DFT results

| compound | space group | case | theory | remark | surface energy γ [J m-2] |
|---|---|---|---|---|---|
| W2Si3Ge | Amm2 | (010) surface, 4.6 Å film | GGA-PBEsol | - | 2.29 |
| (100) ZnSnN$_2$ surface | #29 | 14.8 Å thick | PET-MAD-S 1.6 (machine-learned potential) | - | 1.38 |
| CrCo2Si | Fm-3m | (110) surface, 7.9 Å film | MACE-MPA-0 (machine-learned potential) | - | 1.96 |
| (10$\bar{1}$0) Li$_3$YBi$_2$ surface | #164 | 4.0 Å thick | GGA-PBEsol | doubtful: it includes the strain energy of another functional's geometry | 0.88 |
| (001) rocksalt ScSb surface | #225 | 8.8 Å thick | WC | doubtful: it includes the strain energy of another functional's geometry | 0.67 |
| (010) GeSiO$_4$ surface | #18 | 9.4 Å thick | rigid-ion Morse (force field) | - | 1.94 |
| Ti2NiSn | Ama2 | (100) surface, 6.8 Å film | GGA-PBE | - | 1.27 |
| cuprite (Cu$_2$O) | - | (111) slab, 12.2 Å thick | WC | doubtful: it includes the strain energy of another functional's geometry | 1.20 |
| (11$\bar{2}$0) CuPt-ordered InAlP$_2$ surface | #160 | 6.1 Å thick | PBE+D3(BJ) | doubtful: it includes the strain energy of another functional's geometry | 0.97 |
| (001) SrMgO$_2$ surface | #62 | 10.8 Å thick | rigid-ion Morse (force field) | - | 1.12 |
| (11$\bar{2}$0) NiAs-type PtSb surface | #194 | 6.3 Å thick | PET-MAD-S 1.6 (machine-learned potential) | - | 0.82 |
| (001) HfTa$_2$Si$_6$ surface | #21 | 6.6 Å thick | GGA-PBEsol | - | 2.58 |